MACE-MPA-0 (machine-learned potential) predicts that HfWSi4 (space group F222) has a modulus of rigidity (Hill average) of 111.3 GPa, a Young's modulus E in the Hill approximation of 278.7 GPa, a νH of 0.251, a polycrystalline longitudinal elastic wave velocity vl of 6.140 km/s, a polycrystalline shear wave velocity of 3.538 km/s and a Debye temperature (elastic) of 476.7 K. DFT-LDA gives ordered In0.5Ga0.25Al0.25Sb (space group Pmm2) a modulus of rigidity (Hill average) of 25.85 GPa and a Young's modulus E in the Hill approximation of 66.34 GPa.